Calculated properties

According to SevenNet-0 (machine-learned potential), SrAg2GaGe (I4mm) has a lowest zone-center optical phonon frequency (negative if imaginary) of 41.90 1/cm. According to HSE06, SrRuZn (P-6m2) has a bulk modulus of 59 GPa. At the LDA level, TiMoN (P4/nmm) shows a volume of 11.3 A^3/atom. At the PBEsol level, ScHf2B6 (P6/mmm) shows a calculated electronic band gap of 0.00 eV. According to SCAN+rVV10, MgBi2ZrO6 (R-3) has a formation energy from the elements of -2.31 eV per atom. According to MACE-MPA-0 (machine-learned potential), B4P3Sb (P3m1) has a formation energy from the elements of -0.07 eV per atom. At the PBEsol level, CsSrH2F (P4/mmm) (at 1 GPa) (remark: without LO-TO splitting) shows an ω_max(Γ) of 1123 1/cm. At the PBEsol level, Na3WO3F3 (R3) (-1.2% uniaxial strain along [0001]) shows a static dielectric constant of 6.5. According to PBEsol, Zr2TaSi6 (C222) has a D(E) averaged from about 0.2 eV below to about 0.2 eV above E_F of 0.282 states/eV per atom, a G_VRH of 123.6 GPa, a polycrystalline Young's modulus (Hill) of 294.6 GPa, a ν_VRH of 0.192, a polycrystalline longitudinal elastic wave velocity v_l of 7.158 km s⁻¹ and a transverse elastic wave velocity in the polycrystal of 4.421 km s⁻¹. According to r²SCAN+rVV10, MoPtTe4 (P-3m1) has a formation energy from the elements of -0.25 eV per atom. At the r2SCAN level, barium gallate (P2_1) (on the lattice of SrGa2O4) shows a ⟨d_NN⟩ of 1.923 angstrom and a Ba-site bond distance averaged over the first neighbor shell of 2.686 angstrom. According to vdW-DF3-opt2, BaPdS2O6 (C2/c) (on the lattice of BaPdSe2O6) has a calculated electronic band gap of 0.93 eV.